Simulation summary

When cesium copper uranium selenide (Cs2Cu2USe4) (space group No. 12) is calculated with r2SCAN+rVV10, the hole mass (along b) is 0.61 m_e.

We ran r²SCAN on Tm2CdS4 (space group Fd-3m) and found that its electron density of states mass is 0.26 m_e, its effective density of conduction states at 300 K is 3.4e+18 per cm³, its distance to the next conduction band is 1.15 eV, its hole mass is 1.0 m_e, its hole density of states mass is 2.6 m_e and its effective density of valence states at 300 K is 1.1e+20 per cm³.

When sodium mercury fluoride (NaHg2F5) (space group No. 63) is calculated with r²SCAN, the electron mass (along c) is 0.49 m_e, the electron mass (along a) is 0.52 m_e and the electron mass (along b) is 0.56 m_e.

When Y4AsSe3 (space group No. 65) is calculated with r²SCAN, the absorption of a small sphere in water (400 to 700 nm) is 29 μm²/μm³ and the absorption of a small sphere in water (700 to 1350 nm) is 15 μm²/μm³.

When calcium beryllium fluoride (CaBeF4) (space group No. 88) is calculated with r²SCAN, the energy above hull is 12 meV/atom, the cohesive energy is 5.46 eV/atom and the density is 3.20 g/cm³.

We ran r²SCAN on intermetallic SrEuCd2Pb2 (space group No. 156) and found that its sizes of spin moments (with spin-orbit coupling, Eu) is 6.90 μB.

When Cs2SiSeS2 (space group No. 12) is calculated with HSE06, the computed least direct gap is 3.87 eV and the computed band gap with spin-orbit coupling is 3.75 eV.

We ran r²SCAN on hafnium iron cobalt silicide (HfFeCoSi2) (space group No. 119) and found that its volume is 13.2 Å³/atom.

When Mn7(PO4)6 (space group No. 2) is calculated with r2SCAN+U, the mean Bader charge (Mn) is 1.80 e, the mean Bader charge (P) is 3.89 e and the mean Bader charge (O) is -1.50 e.

We ran r2SCAN+rVV10 on ordered Sn3AsTe1.5Se0.5 (space group No. 12) and found that its states at the Fermi level is 0.43 per eV per atom.

We ran HSE06 on Pr3Cu2CmO8 (space group No. 99) (remark: 4f levels left out) and found that its computed band gap is 1.43 eV.

We ran r²SCAN on Rb2Mg2TeO6 (space group C2/m) and found that its electron density of states mass is 0.48 m_e, its effective density of conduction states at 300 K is 8.3e+18 per cm³, its distance to the next conduction band is 2.15 eV, its hole mass is 5.3 m_e, its hole density of states mass is 5.5 m_e and its effective density of valence states at 300 K is 3.2e+20 per cm³.

When intermetallic Y8RuAu2 (space group No. 12) is calculated with r²SCAN, the resistivity times mean free path along worst axis is 45.0 ×10⁻¹⁶ Ω m² and the spin polarisation of current is 14 %.

We ran r²SCAN on intermetallic Cr3Pd12Au (space group No. 123) and found that its states at the Fermi level is 1.36 per eV per atom.

We ran r2SCAN+rVV10 on AgBi(IO3)4 (space group No. 9) and found that its formation energy is -0.53 eV/atom.

We ran r2SCAN+rVV10 on barium lead manganese selenide (BaPbMnSe3) (space group No. 63) and found that its formation energy is -1.30 eV/atom.

We ran r²SCAN on europium copper scandium sulfide (EuCuScS3) (space group No. 63) and found that its electrons per atom (filled shells, Eu 5d) is 1.4, its electrons per atom (filled shells, Eu 4f) is 6.9, its band centre from the valence band top (filled shells, Eu 4f) is -0.09 eV, its electrons per atom (filled shells, Cu 3d) is 9.7, its band centre from the valence band top (filled shells, Cu 3d) is -3.31 eV and its electrons per atom (filled shells, Sc 3d) is 1.7.

We ran r²SCAN on Pd2Au5Zn5 (space group C2/m) and found that its interband ε2 (0.5 eV) is 125, its interband ε2 (0.75 eV) is 56, its interband ε2 (1 eV) is 29, its interband ε2 (1.25 eV) is 21, its interband ε2 (1.5 eV) is 14 and its interband ε2 (2 eV) is 6.4.

When potassium thallium chloride (K3TlCl6) (space group No. 14) is calculated with r2SCAN+rVV10, the mean Bader charge (K) is 0.86 e, the mean Bader charge (Tl) is 1.42 e and the mean Bader charge (Cl) is -0.67 e.

We ran r2SCAN+U on Pb2MnReO6 (space group C2/m) and found that its states at Fermi level with spin-orbit coupling is 0.26 per eV per atom.

When hafnium beryllium boride (HfBeB) (space group No. 187) is calculated with r²SCAN, the states at the Fermi level is 0.30 per eV per atom.

When cadmium beryllium sulfide (Cd3BeS4) (space group No. 121) is calculated with r²SCAN, the gap slope with pressure is 43.6 meV/GPa, the computed gap slope with log volume is -2.97 eV, the computed least direct gap slope with log volume is -2.97 eV and the hydrostatic bulk modulus is 68.2 GPa.

We ran r²SCAN on intermetallic YMg11In (space group No. 12) and found that its elastic constant (C46) is -1.2 GPa.

We ran r²SCAN on lanthanum cobalt germanide (La3CoGe2) (space group No. 62) and found that its electrons per atom (filled shells, Ge 4s) is 1.4, its band centre from the Fermi level (filled shells, Ge 4s) is -8.09 eV, its electrons per atom (filled shells, Ge 4p) is 3.0 and its band centre from the Fermi level (filled shells, Ge 4p) is -1.90 eV.

We ran r²SCAN on HoPdSn (space group Pnma) and found that its states at the Fermi level is 0.41 per eV per atom.

We ran r2SCAN+U on MgNiF4 (space group I41md) and found that its bulk over shear modulus is 2.34, its longitudinal sound speed is 6.69 km/s, its transverse sound speed is 3.49 km/s, its mean sound speed is 3.91 km/s, its Debye temperature is 523 K and its minimum lattice thermal conductivity is 1.5 W/(m K).

When Cs2MnCl4F2 (space group I4/mmm) is calculated with HSE06, the computed least direct gap is 2.15 eV.

We ran r²SCAN on YTi6Ge4 (space group R-3m) and found that its nearest neighbours (Ti–Ge) is 2.70 Å and its nearest neighbours (Y–Ge) is 2.77 Å.

When Rh2FeGa (space group Fm-3m) is calculated with r²SCAN, the electrons per atom (filled shells, Ga 4p) is 2.4 and the band centre from the Fermi level (filled shells, Ga 4p) is -4.55 eV.

We ran r2SCAN+rVV10 on C13H9CuN3O3S2 (space group No. 2) and found that its distance to the next valence band of its spin is 0.23 eV and its distance to the valence top of the other spin is 0.04 eV.

When terbium dysprosium chloride (TbDyCl3) (space group No. 12) is calculated with HSE06 (remark: 4f levels left out), the computed least direct gap is 1.36 eV.

We ran r²SCAN on CoPaON (space group No. 123) and found that its field gradient Vzz (Co) is -2.90 ×10²¹ V/m², its field gradient's asymmetry (Co) is 0.00, its quadrupole coupling size (Co) is 29.4 MHz, its highest NQR line (Co) is 6.31 MHz, its field gradient Vzz (O) is -5.18 ×10²¹ V/m² and its field gradient's asymmetry (O) is 0.03.